| Compound | Method | Remark | Bond dissociation energy at 0 K [eV] |
|---|---|---|---|
| I atom loss from gaseous InBr2I to form InBr2 | ωB97M-V//ωB97X-D3(BJ) | not checked against measurements | 2.53 |
| fragmentation of ScF into scandium and fluorine atoms in the vapor phase | PBE0-D3(BJ)//ωB97X-D3(BJ) | not checked against measurements | 6.15 |
| fragmentation of SbBr into antimony and bromine atoms in the vapor phase | r2SCAN-D4//ωB97X-D3(BJ) | not checked against measurements | 2.76 |
| F atom loss from gaseous IrH2F2 to form IrH2F | r2SCAN-D4//ωB97X-D3(BJ) | not checked against measurements | 4.37 |
| gas-phase dissociation Si(iBu)F2 → SiF2 + iBu | B2GP-PLYP-D3(BJ)//ωB97X-D3(BJ) | not checked against measurements | 1.67 |
| gas-phase dissociation BMe3(AsH3) → BMe3 + AsH3 | r2SCAN-D4//ωB97X-D3(BJ) | not checked against measurements | 0.05 |
| gas-phase dissociation Ga(vinyl) → Ga + C2H3 | B2GP-PLYP-D3(BJ)//ωB97X-D3(BJ) | not checked against measurements | 3.08 |
| gas-phase dissociation Ta(tBu)F4 → TaF4 + tBu | B2GP-PLYP-D3(BJ)//ωB97X-D3(BJ) | not checked against measurements | 2.75 |